* B2NP in R3m: DFT-PBEsol enthalpy of formation -0.35 eV per atom
* vacancy-ordered double perovskite Rb2SnBr6 in Fm-3m, at a pressure of 2 GPa: DFT-PBEsol (remark: doubtful) static dielectric constant ε0 7.4
* Rb2LiFeF6 in P-3m1: AM05 total magnetic moment per atom 0.50 μB/atom
* Ir3Al in Pm-3m: DFT-r2SCAN density of states within about 0.2 eV of the Fermi energy 0.992 states/eV per atom, mean magnitude of the group velocity on the Fermi surface 3.460 10⁵ m/s
* GeSiO4 in Cmmm: DFT-r2SCAN calculated density 5.332 g/cm^3, mean nearest-neighbor separation 1.804 Å, cell parameter a 6.047 Å, b-axis length 6.112 Å, lattice parameter c 2.776 Å, mean distance d_avg of the 6 nearest atoms from the Ge site 1.876 Å
* CoPtAl2 in Fm-3m: DFT-r2SCAN elastic stiffness coefficient c12 142.6 GPa, elastic stiffness coefficient c44 120.5 GPa, maximum atom-resolved spin moment 1.324 Bohr magnetons, ν_VRH 0.285, aggregate compressional wave velocity VP 5.610 km/s, polycrystalline shear wave velocity 3.076 km/s
* YInO3 in R32: DFT-PBE (remark: doubtful) hole effective mass mh* harmonically averaged over directions 2.345 m_0
* Ba2HgAl2O6 in R-3m: SevenNet-0 (machine-learned potential) average volume per atom 17.4 A^3/atom